{"compound": "Ta2Cu", "space_group": "Fmmm", "method": "r2SCAN", "mass per unit volume [g cm⁻³]": 14.72, "nearest-neighbor distance averaged over all atoms [angstrom]": 2.697, "a-axis length [angstrom]": 3.600, "lattice constant b [angstrom]": 4.230, "c-axis length [angstrom]": 12.61, "mean distance d_avg of the 12 nearest atoms from the Cu site [angstrom]": 2.797}